We ran DFT (r2SCAN) on Zn(V) in Co3V (No. 221) (1 of 8 replaced) and found that its density of electronic states g(E) within roughly 0.4 eV on either side of the Fermi level is 0.961 states/eV per atom.

We ran DFT (PBEsol) on Se substituting for S in AgZn2MnS4 (I-42m) (1 in 16) and found that its density of electronic states g(E) within roughly 0.4 eV on either side of the Fermi level is 0.278 states/eV per atom, its spin polarization near the Fermi level is 99.12 %, its net μ_spin per cell is 16 Bohr magnetons and its largest atomic spin magnetic moment is 3.598 Bohr magnetons.

When Zn(Sn) (next to 6 Pd and 3 Pt) in PdPtSn (No. 189) (1 of 9 replaced) is calculated with DFT (PBEsol), the density of electronic states g(E) within roughly 0.4 eV on either side of the Fermi level is 0.395 states/eV per atom.

When HfS2Se2Sn2Te2 (No. 8) is calculated with rev-vdW-DF2, the density of electronic states g(E) within roughly 0.4 eV on either side of the Fermi level is 0.316 states/eV per atom.